Calculated properties

crystal; symmetry; functional; result
Pb2Ge8SeS3Te6; Cm; r2SCAN; "mean distance from S to its 3 nearest neighbours 2.609 Å; mean distance from Se to its 3 nearest neighbours 2.636 Å"
monoclinic Hf2ZrSnS8; C2/m, No. 12; r2SCAN+rVV10; mean distance from S to its 3 nearest neighbours 2.558 Å
monoclinic Sn8TeS7; Cm, No. 8; r2SCAN+rVV10; "mean distance from S to its 3 nearest neighbours 2.646 Å; mean distance from Te to its 3 nearest neighbours 2.918 Å"
monoclinic ZrW2MoSe5S3; Pm, No. 6; r2SCAN+D3(BJ); "mean distance from S to its 3 nearest neighbours 2.438 Å; mean distance from Se to its 3 nearest neighbours 2.577 Å"
monoclinic Sn3Se2S4; Cm, No. 8; r2SCAN+D3(BJ); "mean distance from S to its 3 nearest neighbours 2.584 Å; mean distance from Se to its 3 nearest neighbours 2.683 Å"
MnNiS4; C2/m; rev-vdW-DF2; mean distance from S to its 3 nearest neighbours 2.291 Å
monoclinic TiCr2S6; C2/m, No. 12; rVV10; mean distance from S to its 3 nearest neighbours 2.394 Å
monoclinic HfTiSnSe3S3; Cm, No. 8; HSE06+D3; "mean distance from S to its 3 nearest neighbours 2.511 Å; mean distance from Se to its 3 nearest neighbours 2.635 Å"
W2MoS4Te2; Cm; HSE06+D3; mean distance from S to its 3 nearest neighbours 2.399 Å
monoclinic Sn4SeS3Te4; Cm, No. 8; r2SCAN+rVV10; "mean distance from S to its 3 nearest neighbours 2.609 Å; mean distance from Se to its 3 nearest neighbours 2.723 Å"
monoclinic La10N2O4Se7S; Cm, No. 8; r2SCAN; "mean distance from S to its 3 nearest neighbours 2.884 Å; mean distance from Se to its 3 nearest neighbours 3.076 Å"
PbCd3S4; Cm; r2SCAN; mean distance from S to its 3 nearest neighbours 2.578 Å